Computed values

[rev-vdW-DF2] the reaction Al(CH3)Cl2* → AlCl2* + CH3* on Rh(211): Al-C distance in the transition state (breaking bond) = 2.66 Å, magnitude of the transition state's imaginary frequency (rigid slab) = 99 cm-1, net Bader charge on the adsorbate in the transition state = 0.57 e, zero-point correction to the forward barrier = -0.03 eV
[HSE06 on r2SCAN geometries] amorphous InGaZnO4, In atom (bonded to 5 O; 3.73 Å from the defect) at interstitial H (charge -1; as H on metal; nearest metals In at 1.8 Å, Zn at 2.0 Å, In at 2.2 Å, In at 2.7 Å and Zn at 2.8 Å) (remark: such values missed their lab check, which had only other elements; a learned potential made the glass; usually not the lowest form at this charge): quadrupole coupling C_Q of ¹¹⁵In = -145 MHz
[HSE06 hybrid DFT] near-interface O vacancy with incorporated SH in model 2 of the a-SiO2/a-InGaZnO4 stack, 1.2 angstroms inside the InGaZnO4 (amorphous) from interface 1 (remark: one site in one model; the defect moves or rebonds away from this site; a nearby site is lower; a lower structure may be missing; the passivant doesn't stay bonded at the defect; includes a wider rearrangement of the stack; not checked against measurements): passivation reaction energy (negative if exothermic) exchanging atoms with orthorhombic S8 and H2 molecules (Fermi level at mid-gap of amorphous InGaZnO4) = -0.94 eV, passivation reaction energy (negative if exothermic) from H2S, releasing 1/2 H2 (Fermi level at mid-gap of amorphous InGaZnO4) = -0.51 eV
[scalar-relativistic Hartree-Fock] an isolated pair of neutral Na and Cs atoms, lowest electronic state found, classical scattering by the repulsive part of the potential, by centre-of-mass energy (remark: not checked against measurements): momentum-transfer cross section (at 100 eV) = 4.04 Å², momentum-transfer cross section (at 300 eV) = 2.29 Å², momentum-transfer cross section (at 1000 eV) = 1.15 Å²
[r2SCAN meta-GGA] elemental silicon, H interstitial neighboring the C interstitial (H_i–C_i), defect charge of -1 (remark: such values missed their lab check; one k-point can split like atoms by about 0.3 eV; the frozen core may make Si's shifts 10 to 20% too large): initial-state Si 2p binding-energy shift from the perfect crystal (one atom 3.1 Å from the defect's centre) = -0.11 eV, initial-state Si 2p binding-energy shift from the perfect crystal (one atom 3.3 Å from the defect's centre) = -0.25 eV, initial-state Si 2p binding-energy shift from the perfect crystal (mean over 2 atoms 3.5 Å from the defect's centre) = -0.14 eV, initial-state Si 2p binding-energy shift from the perfect crystal (one atom 3.6 Å from the defect's centre) = -0.15 eV, initial-state Si 2p binding-energy shift from the perfect crystal (one atom 3.9 Å from the defect's centre, the 3rd highest in value of 3 sorts there) = -0.51 eV, initial-state Si 2p binding-energy shift from the perfect crystal (one atom 3.9 Å from the defect's centre, the 2nd highest in value of 3 sorts there) = -0.36 eV
[r2SCAN meta-GGA] amorphous oxide with a metal composition of In:Ga:Zn = 4:1:1, O atom (bonded to 3 In and 1 Zn; 2.92 Å from the defect) at interstitial H (charge -1; as a hydroxyl; nearest metals Zn at 2.3 Å, In at 2.5 Å, In at 2.6 Å, In at 2.6 Å and In at 2.8 Å) (remark: not checked against measurements; a learned potential made the glass; it may ionize in a larger cell; metals trap two of the electrons, and in HSE06 such forms are almost never as stable as charge +1; without the cell's charged background, about 0.2 eV higher per unit of positive charge; with the core hole its sign may differ): initial-state O 1s binding-energy shift (relative to its element's mean in the defect-free film) = 0.05 eV, initial-state O 1s binding-energy shift (relative to the same atom without the defect) = 0.00 eV
[ωB97M-V//ωB97X-D3(BJ)] F⁺ fragment ion production via e⁻ + Si(CF3)F2 → Si(CF3)F + F⁺ + 2e⁻ in the gas phase (remark: not checked against measurements): thermochemical threshold energy at 0 K = 22.26 eV
[B2GP-PLYP-D3(BJ)//ωB97X-D3(BJ)] electron-induced dipolar dissociation of gaseous GeCl2(OH2) into Cl⁻ and GeCl(OH2)⁺ (remark: not checked against measurements): thermochemical threshold energy at 0 K = 7.02 eV
[r2SCAN+rVV10] Mo(CO)6 adsorbed on β-Si3N4(0001) with 6.0 NH2 and 6.0 NH per nm², coverage 0.67 per nm², intact: deformation energy of the surface = 0.01 eV, deformation energy of the adsorbate = 0.01 eV, interaction energy of the deformed adsorbate and surface = -0.45 eV, nonlocal dispersion term of the adsorption energy = -0.32 eV
[r2SCAN+rVV10] monoclinic P21/c Hf0.5Zr0.5O2 doped with 6.25% Ti on the cation sites, unstressed, disorder represented by a single Hf15Zr15Ti2O64 quasirandom cell: effective coordination number of Ti = 5.8, mean bond length of Ti = 2.011 Å, effective coordination number of Hf = 6.8, mean bond length of Hf = 2.127 Å, effective coordination number of Zr = 6.7, mean bond length of Zr = 2.137 Å
[scalar-relativistic MP2] single gas-phase pair of neutral Pd and Tl atoms, lowest-lying state found, classical elastic scattering, repulsive part of the interaction, vs. relative kinetic energy (remark: not checked against measurements): momentum-transfer cross section (at 100 eV) = 5.71 Å², momentum-transfer cross section (at 300 eV) = 3.75 Å²
[r2SCAN+rVV10 on rescaled rev-vdW-DF2 geometries] subsurface interstitial H under the Ir(111) surface, the most weakly bound atom of an adsorbed layer of 10.3 H atoms/nm² (6 per cell), with the others left on the surface, most stable site up to 2.15 Å deep (remark: the same calculation in rev-vdW-DF2 missed its lab check on pure metals; metastable, as a structure with another adatom moved lies lower): energy relative to H on the surface = 1.48 eV
[r2SCAN with HSE06 band edges] monoclinic hafnium dioxide [P21/c], Se incorporated on the O sublattice (Se_O), 4e Wyckoff site with mixed coordination by hafnium (3) and oxygen (1), ⟨d⟩ = 2.19 Å over all neighbours (remark: a further charge may be stable): highest stable charge = 6 e
[r2SCAN+rVV10//rev-vdW-DF2] the reaction SiIN(C(CH3)(NCH(CH3)2))(CH(CH3)2)* → SiN(C(CH3)(NCH(CH3)2))(CH(CH3)2)* + I* on Ni-terminated δ-Ni2Si(100) (axes b < a < c) (remark: the same calculation in rev-vdW-DF2 missed its lab check; the barrier may be too low, as DFT didn't follow the whole path): activation barrier from the adsorbed reactant = 0.02 eV
[HSE06 hybrid DFT] β-carborundum, B incorporated on the C sublattice (B_C), minimum-energy configuration at every charge state (remark: the spin is unsure; a charge isn't stable at this strain; not checked against measurements): change in formation energy at +2% biaxial strain in the (001) plane in the most favourable orientation (charge +1, Fermi level at the valence band top) = -104 meV
[DFT-LDA] wurtzite Ga0.75Sc0.25N alloyed with La at 12.5% of the cation sites, 0 GPa, one Ga30Sc12La6N48 quasirandom supercell, spatially uniform +P to −P switching through P6_3/mmc (remark: not checked against measurements): switching barrier = 210.1 meV per formula unit, energy of the reversed state relative to the start, with the dopants left in place = 5.8 meV per formula unit, spontaneous polarization (half the charge switched along c) = 109.9 μC/cm²
[LAK ΔSCF on r2SCAN geometries] a-HfO2 between two TiN(001) contacts (5.2 extra O/nm²), O atom (bonded to 1 Ti at 1.87 Å and 2 Hf at 2.18 to 2.20 Å; 2.8 Å from the defect's centre; 2.1 Å into the amorphous HfO2 from the electrode's outer plane) at Cl on N's site (in the electrode's outer plane) in a stack (remark: atoms' shifts narrowly missed their lab check; one small model of the interface; the stack has a lower, rebuilt form; includes a wider rearrangement of the stack; atoms move off their sites; the oxide's binding energies are probably too high): core-level O 1s binding energy (from the Fermi level, calibrated to one measured line) = 530.21 eV
[r2SCAN+rVV10] otherwise H-covered Ge(110), reaction NH3(g) → NH2* + H* (dissociative adsorption) at two bonded surface atoms (bare Ge and bare Ge), 1.36 nm² cell (remark: not checked against measurements): adsorption energy before reaction (negative if bound) = -1.20 eV, reaction energy (from the separated reactants to the product) = -1.20 eV
[optB88-vdW//r2SCAN+rVV10] amorphous SiO2 with 4.1×10¹⁴ OH/cm², reaction O-H* + Hf(NEtMe)4 → O-Hf(NEtMe)3* + HNEtMe (Hf(NEtMe)4 = tetrakis(ethylmethylamido)hafnium) at a full inhibitor layer of (dimethylamino)trimethylsilane (bound by SiMe3(NMe2) + H* → SiC3H9* + C2H7N; 2.8 per nm²), less one molecule per cell,, surface cell area 1.45 nm² (remark: not checked against measurements; from a constrained structure, not a true saddle; one patch of a glass that a learned potential made; the slab has a lower form): transition-state energy (relative to the separated reactants) = -0.82 eV, activation barrier (from the adsorbed state) = 0.38 eV
[r2SCAN + Landauer transport] interlayer of sulfur (8.2 atoms/nm²) sandwiched between Si-terminated (111) surfaces of fluorite-structure CoSi2, lower layer first, close-packed directions parallel, aligned electrodes (remark: this method missed its lab check on sharp joins of pure metals; an idealized interface): specific resistance = 5.36 fΩ m², mean electron reflection probability = 81.6 %, Landauer conductance per area = 0.1524 ×10¹⁵ S/m²
[CCSD(T)//PBE0-D3(BJ)] the gas-phase reaction ZnH(NiPr2) → ZnH2 + iPrN=CMe2 (remark: not checked against measurements): reaction enthalpy at 298 K = 113.6 kJ/mol
[r2SCAN + spin-orbit coupling + Boltzmann transport with a constant relaxation time] ZrGeTe [P4/nmm], structure optimized with r2SCAN (remark: the same calculation in r2SCAN missed its lab check on Hall coefficients for a constant mean free path; so anisotropic that a polycrystal's value can lie far from the mean): ordinary weak-field Hall coefficient at 295 K (negative if electron-like) (field along a) = -9.45 ×10⁻¹⁰ m³/C, ordinary weak-field Hall coefficient at 295 K (negative if electron-like) (field along c) = 2.56 ×10⁻¹⁰ m³/C, ordinary weak-field Hall coefficient at 295 K (negative if electron-like) (averaged over directions) = -5.45 ×10⁻¹⁰ m³/C
[HSE06 on r2SCAN+rVV10 geometries] antipolar Pbca phase of ZrO2 with In and Nb substituted on 3.12% and 3.12% of the cation sites, respectively, unstressed, disorder represented by a single Zr30InNbO64 quasirandom cell (remark: not checked against measurements): energy relative to the polar Pca21 phase = -6.9 meV per formula unit
[r2SCAN+rVV10//rev-vdW-DF2] the reaction CH3C* → CH3* + C* on Ru(10-11) (remark: the same calculation in rev-vdW-DF2 missed its lab check): activation barrier from the adsorbed reactant = 1.32 eV
[r2SCAN+rVV10] slab of AlN(0001) passivated with NH2 on ¾ of its uppermost Al atoms and NH3 on the remaining ¼, after one-for-one replacement of NH2 by Br to a coverage of 3.0 Br/nm², 1.00 nm² supercell (remark: a rebuilt layer, which a real surface needn't reach; the polar slab has an unscreened field): mean Bader charge before the modification (lifted surface Al bonded to 1 Br of the added atoms) = 2.50 e, mean Bader charge after the modification (lifted surface Al bonded to 1 Br of the added atoms) = 2.48 e
[PBE0-D3(BJ)//ωB97X-D3(BJ)] gas-phase dissociation W(OMe) → W + OCH3 (remark: not checked against measurements; includes a large, rough spin-orbit shift; a ground state's spin is unsure): bond dissociation energy at 0 K = 3.54 eV
[r2SCAN meta-GGA] am-WSi2, ISPIN = 1, neighbour if d_ij < r_i + r_j + 0.45 Å (covalent radii) (remark: a learned potential made the glass): mean number of Si neighbours of Si = 2.56, mean number of W neighbours of Si = 4.14, mean number of Si neighbours of W = 8.28, mean number of W neighbours of W = 4.24
[DFT (PBEsol)] t-HfO2:Sb (P42/nmc) with 18.8% Sb on the cation sublattice and 4.69% charge-compensating V_O on the O sublattice, unstressed, disorder represented by a single Hf26Sb6O61 quasirandom cell (remark: not checked against measurements; the tetragonal cell is distorted, and is tetragonal only on average): shortest edge of the pseudocubic cell = 5.111 Å, middle edge of the pseudocubic cell = 5.117 Å, longest edge of the pseudocubic cell = 5.201 Å
[harmonic transition-state theory on r2SCAN+rVV10//rev-vdW-DF2] SiHCl2(a) → SiCl2(a) + H(a) on the Si-terminated (111) face of NiSi2 (remark: the same calculation in rev-vdW-DF2 missed its lab check on barriers): log10 of the forward rate constant in s⁻¹ (200 °C) = 2.9, log10 of the forward rate constant in s⁻¹ (300 °C) = 4.6, log10 of the forward rate constant in s⁻¹ (400 °C) = 5.8, log10 of the backward rate constant in s⁻¹ (300 °C, per site at unit coverages) = 6.3
[r2SCAN meta-GGA] H_i defect in amorphous Ga-Zn oxide, cation ratio Ga:Zn = 1:2, q = -1, H–Zn = 1.60 and 1.67 Å, nearest O at 2.58 Å from H (remark: a learned potential made the glass; this method's wavenumbers just missed their lab check): highest harmonic wavenumber of H = 1727 cm-1, Bader charge of H = -0.41 e
[r2SCAN+rVV10] polar orthorhombic (Pca21) Hf0.5Zr0.5O2 with Y on 6.25% of the cation sites, Sc on 6.25% of the cation sites and compensating vacancies on 3.12% of the O sites, stress-free, one quasi-random Hf14Zr14Y2Sc2O62 cell, uniform polarization reversal with the polar and spacer layers swapping roles (remark: the polar phase is strongly distorted): mean travel of the anions relative to the cations = 0.393 Å, effective charge of an anion over its travel = -1.98 e
[HSE06 ΔSCF on r2SCAN+rVV10 geometries] hydroxylated anatase TiO2(001), with 4.7 terminal OH per nm², surface O atom (bonded to H and Ti, and to Ti of the adsorbate; donating an H bond to O; level with the adsorbate-free surface's top heavy atom) beside the adsorbed product of the step O-Ti(OiPr)3* + O3 → O-Ti(OiPr)2(OCMe2-OOOH)* (earlier: Ti(OiPr)4 binds at O-H and loses OiPr as iPrOH), coverage 0.78 per nm² (remark: its lab check passed, but had no case like this; the real surface's full reconstruction is left out; the product may have lower forms): core-level O 1s binding energy (from the vacuum level of the adsorbate-free surface, calibrated to one measured line) = 536.91 eV, core-level O 1s binding-energy shift (relative to the substrate's own line) = 1.16 eV